HSEsol run on InSb3Te6, Va_Te^0 defect (site 1 of 6) in a sheet, 20-atom cell (remark: doubtful) finished: electron affinity χ = 4.6 eV
DFT (PBEsol) run on Ga3In2Sb5 (11-20) surface [R3m], 4.4 Å film finished: electron affinity χ = 3.8 eV